[RPBE on rescaled r²SCAN geometries] RuAl (space group Pm-3m, No. 221), Ar trapped at a vacancy of Al, 7 Al and 7 Ru neighbouring Ar, after migration of one Ru from its own sublattice to that of Al (remark: not checked against measurements; the small cell strains the interstitial, raising its energy; the lone vacancy reconstructs, with one Ru atom moved from its own site to a site of Al): interstitial Ar–vacancy binding energy without zero-point correction (positive = attractive) = 5.57 eV, Ar–vacancy binding energy (relative to interstitial Ar, positive for attraction, with r2SCAN ZPE correction) = 5.59 eV
[PBEsol on rescaled r²SCAN geometries] Al3Sc (space group Pm-3m, No. 221), Ar trapped at a vacancy of Sc, Ar coordinated by 12 Al (remark: not checked against measurements; the small cell strains the interstitial, raising its energy): interstitial Ar–vacancy binding energy without zero-point correction (positive = attractive) = 4.44 eV, Ar–vacancy binding energy (relative to interstitial Ar, positive for attraction, with r2SCAN ZPE correction) = 4.43 eV